Computed values

1. hexagonal Pa3Pt2Cd4 (P-62m): r²SCAN theoretical density 12.44 g/cm³, cohesive energy 4.26 eV atom⁻¹, Fermi-level density of states 0.818 per eV per atom
2. rhombohedral KTlSb2Te4 (R-3m): r2SCAN+rVV10 theoretical density 6.05 g/cm³, energy relative to the most stable decomposition products 1 meV per atom, cohesive energy 2.79 eV atom⁻¹
3. tetragonal ZnIn2SnN4 (I-4): r²SCAN theoretical density 6.72 g/cm³, energy relative to the most stable decomposition products 16 meV per atom, cohesive energy 3.66 eV atom⁻¹
4. K2TlPb (I-42m): r2SCAN+rVV10 theoretical density 5.43 g/cm³, energy relative to the most stable decomposition products 202 meV per atom, cohesive energy 1.88 eV atom⁻¹, Fermi-level density of states 0.57 per eV per atom
5. ullmannite-type IrSbSe (P213): r2SCAN+rVV10 theoretical density 10.91 g/cm³, cohesive energy 4.92 eV atom⁻¹ [measured: density = 11.04 g/cm³ (pyrite type, 298 K, ordered, X-ray density)]
6. La4NiTl12 (Im-3m): r²SCAN theoretical density 10.97 g/cm³, energy relative to the most stable decomposition products 41 meV per atom, cohesive energy 3.03 eV atom⁻¹, Fermi-level density of states 0.40 per eV per atom
7. tetragonal TcBeGa2 (I4/mmm): r²SCAN theoretical density 7.90 g/cm³, energy relative to the most stable decomposition products 129 meV per atom, cohesive energy 4.11 eV atom⁻¹, Fermi-level density of states 0.18 per eV per atom
8. 3R-MoSe2: r2SCAN+D4 theoretical density 6.69 g/cm³, energy relative to the most stable decomposition products -237 meV per atom [measured: MoSe2 (2H, P63/mmc): density = 6.9 g/cm³]